GGA-PBE gives B2AsSb (P-4m2) (-1% biaxial strain in the (001) plane) an E(ε) − E(0) of 2.698 meV per atom and a mean in-plane stress (negative in compression) of -2.513 GPa.
PBE+D3(BJ) predicts that InP ((001) plane strained biaxially by +1.5%) has an E(ε) − E(0) of 2.958 meV per atom and a mean in-plane stress (negative in compression) of 1.209 GPa.